{"formula": "YbBe11Se12", "sg": "P31m, No. 157", "xc": "HSE06", "volume per atom [Å^3/atom]": 18.9}
{"formula": "SrBe3O4", "sg": "P6322", "case": "ion: Cu, by: interstitial, directions: 1", "xc": "a search for hops corrected in HSE06 (with a learned potential, which alone relaxed some or all structures)", "HSE06-calculated migration energy Em of Cu_i along the easiest route [eV]": 1.34}
{"formula": "Sn2GeS3", "sg": "Pnma, No. 62", "xc": "r²SCAN+rVV10", "heat of formation [eV/atom]": -0.43}
{"formula": "CuZn4AlS6", "sg": "P21, No. 4", "xc": "HSE06", "magnetic moment [μ_B/atom]": 0.00}
{"formula": "(20-1) Ca3AgSi3 surface", "sg": "C2/m, No. 12", "xc": "r²SCAN", "remark": "on (20−1), next to Ca and Si, at a higher saddle than the lowest, with the bond at 1.26 Å", "energy of the N2 dissociation transition state with the r2SCAN functional [eV]": 0.90}
{"formula": "SiPN", "sg": "Pnma, No. 62", "xc": "optB86b-vdW", "volume per atom [Å^3/atom]": 14.2}
{"formula": "CuTiVO5", "sg": "P-1, No. 2", "case": "spin polarisation off", "xc": "r²SCAN", "volume per atom [Å^3/atom]": 11.6}
{"formula": "Ta7Al", "sg": "Im-3m, No. 229", "xc": "PBEsol", "heat of formation [eV/atom]": -0.04}
{"formula": "Sn2Nb2O7", "sg": "C2/m", "case": "(010) surface", "xc": "r²SCAN", "E_vac − E_VBM [eV]": 5.42}
{"formula": "KSrAuTe", "sg": "P4/mmm, No. 123", "xc": "r²SCAN+rVV10", "shear elastic modulus [GPa]": 13, "Young modulus [GPa]": 35}
{"formula": "Y2NiRhBi2", "sg": "P-4m2, No. 115", "xc": "r²SCAN", "theoretical density [g/cc]": 8.95, "decomposition energy (negative if stable) [meV per atom]": 9, "atomisation energy per atom [eV/atom]": 4.61, "density of states at the Fermi energy [per eV per atom]": 0.71}
{"formula": "GaSb2S4Cl", "sg": "P21/m, No. 11", "xc": "r²SCAN+rVV10", "volume per atom [Å^3/atom]": 25.5}
{"formula": "Mg5Zn2O7", "sg": "R-3m", "case": "Ga on Mg's site", "xc": "a hydrogen-like model (on r²SCAN's band mass)", "remark": "a hydrogen-like estimate", "EC − ED for Ga (HSE06) [eV]": 0.03, "HSE06 trap depth of the deepest defect level, relative to the nearest band edge [eV]": 0.03}
{"formula": "ZnIn2SnSb4", "sg": "I-42m", "xc": "HSE06", "calculated band-gap energy [eV]": 0.39}
{"formula": "MgCuP", "sg": "F-43m, No. 216", "xc": "r²SCAN+rVV10", "volume per atom [Å^3/atom]": 16.0}
{"formula": "CsGaSb2", "sg": "P42/mnm, No. 136", "xc": "r²SCAN+rVV10", "theoretical density [g/cc]": 5.16, "decomposition energy (negative if stable) [meV per atom]": -26, "atomisation energy per atom [eV/atom]": 2.81}
{"formula": "Cd4AuAl(BF4)4F12", "sg": "P-1, No. 2", "xc": "r²SCAN+rVV10", "theoretical density [g/cc]": 4.59}
{"formula": "Rb7Ce3GdMnS12", "sg": "C2, No. 5", "xc": "r²SCAN+rVV10", "remark": "the magnetic order is undecided", "magnetic moment [μ_B/atom]": 0.50}
{"formula": "Zr2S", "sg": "P4/nmm, No. 129", "xc": "r²SCAN+rVV10", "shear elastic modulus [GPa]": 57, "Young modulus [GPa]": 146}
{"formula": "Mg3Se2S", "sg": "Cc", "case": "(010) surface", "xc": "r²SCAN+rVV10", "surface energy [J m⁻²]": 0.69}
{"formula": "Ba3BiO5", "sg": "P21", "xc": "r²SCAN+rVV10", "volume per atom [Å^3/atom]": 19.5}
{"formula": "Ca3MgGa8O16", "sg": "Pm, No. 6", "xc": "r²SCAN", "theoretical density [g/cc]": 5.65, "atomisation energy per atom [eV/atom]": 5.12}
{"formula": "(0001) SiNF surface", "sg": "R3m, No. 160", "xc": "r²SCAN+rVV10", "remark": "may be polar", "surface energy [J m⁻²]": 0.40}
{"formula": "(10-11) ScZrNbAl3 surface", "sg": "R3m, No. 160", "xc": "r²SCAN", "surface energy [J m⁻²]": 1.78}
{"formula": "(0001) LaSi2N3Cl2 surface", "sg": "R32, No. 155", "xc": "r²SCAN", "surface energy [J m⁻²]": 0.15}
{"formula": "FeCo11", "sg": "P-3m1, No. 164", "xc": "r²SCAN", "heat of formation [eV/atom]": -0.01}
{"formula": "(001) In14CrGe6S28 surface", "sg": "P-1, No. 2", "xc": "r²SCAN", "E_vac − E_VBM [eV]": 4.81}
{"formula": "LaTiGe3", "sg": "P63/mmc, No. 194", "xc": "r²SCAN", "shear elastic modulus [GPa]": 67, "Young modulus [GPa]": 163}
{"formula": "(11-20) YSc3C3 surface", "sg": "R3c, No. 161", "xc": "r²SCAN", "surface energy [J m⁻²]": 2.11}
{"formula": "Y10Rh3Pd27", "sg": "I4/m, No. 87", "xc": "r²SCAN", "heat of formation [eV/atom]": -0.82}
{"formula": "CaHf2ZrN4", "sg": "R-3m", "xc": "r²SCAN", "calculated band-gap energy [eV]": 0.00}
{"formula": "AgAlO2", "sg": "Pna21, No. 33", "xc": "r²SCAN", "magnetic moment [μ_B/atom]": 0.00}